Calculations on the (11-21) surface of LaPdTl in P-62m (ending in half a plane of PdTl over La) with DFT-r2SCAN yield a workfunction of 3.39 eV.

Calculations on the (001) surface of Sr3La2N4 in C2/m (ending in La over N) with DFT-r2SCAN yield a workfunction of 2.07 eV.

Calculations on Fe2OS2Sr(0 3 1) surface in Pmmn, no. 59 (half a layer of O termination above 2 S) with DFT-r2SCAN yield a workfunction of 4.28 eV.

With r²SCAN+rVV10, we obtain for AgCu2SbTe4(1 0 1) surface in I-42m, no. 121 (half a layer of Te termination above Cu, Te and Sb) a workfunction of 5.05 eV.

Calculations on GeLaPRu2(1 0 1) surface in I4mm, no. 107 (La termination above Ru) with DFT-r2SCAN yield a workfunction of 2.45 eV.

Calculations on Ga3MnNi4(01-18) surface in R-3m, no. 166 (Ga3MnNi4 termination above Ga3MnNi4) with DFT-r2SCAN yield a workfunction of 4.75 eV.

Calculations on Hf6InN(10-11) surface in R-3, no. 148 (In termination above Hf) with DFT-r2SCAN yield a workfunction of 4.21 eV.

With DFT-r2SCAN, we obtain for FeSi-type SbZr(1 1 1) surface (Sb termination above 3 Zr) a workfunction of 4.16 eV.

Calculations on As2La4Si(2 1 1) surface in I-42d, no. 122 (half a layer of La termination above 2 La and SiAs) with r²SCAN+rVV10 yield a workfunction of 2.19 eV.

Calculations on Ga6Y(1 0 0) surface in P4/nbm, no. 125 (YGa2 termination above 2 Ga) with DFT-r2SCAN yield a workfunction of 4.04 eV.

With DFT-r2SCAN, we obtain for CoNb3S6(10-11) surface in P6_322, no. 182 (Nb termination above S, S, Nb, S and Co) a workfunction of 4.44 eV.

With DFT-r2SCAN, we obtain for AlRu6Si5(0 1 1) surface in Immm, no. 71 (Si termination above Ru and Al) a workfunction of 4.34 eV.